DFT results

crystal	symmetry	system	method	remark	formation energy [eV]
rokühnite (H4FeO2Cl2)	-	neutral oxygen vacancy, 36-atom supercell, referenced to the pure elements	DFT (PBE)	doubtful	3.31
GaAlN2 (gallium aluminum nitride)	Cm	neutral gallium vacancy (site 1 of 3), 36-atom supercell, referenced to the pure elements	r²SCAN+D3(BJ)-ATM	doubtful: it includes the strain energy of another functional's geometry	7.66
SnSi5C6	P3m1	neutral silicon vacancy (site 5 of 5), 36-atom supercell, referenced to the pure elements	DFT (PBE)	-	7.26
SnSi5Ge6	P3m1	neutral germanium vacancy (site 5 of 6), 36-atom supercell, referenced to the pure elements	SevenNet-0 (machine-learned potential)	doubtful	2.49
HfTa3C4	Pm-3m	neutral Hf-on-Ta antisite, 32-atom cell, from the pure elements	r2SCAN meta-GGA	-	-1.10
HfZrO4	Cmmm	neutral Hf vacancy, 24-atom cell, from the pure elements	RPBE	doubtful: it includes the strain energy of another functional's geometry	16.36
MgZnO2 (magnesium zinc oxide)	Ima2	neutral oxygen vacancy (next to 1 Mg and 3 Zn), 32-atom supercell, referenced to the pure elements	MACE-MPA-0 (machine-learned potential)	-	4.81
Pd2Zn intermetallic	Pnma	neutral palladium-on-zinc antisite, supercell of 24 atoms, under palladium-rich conditions	DFT (PBEsol)	doubtful: it includes the strain energy of another functional's geometry	0.17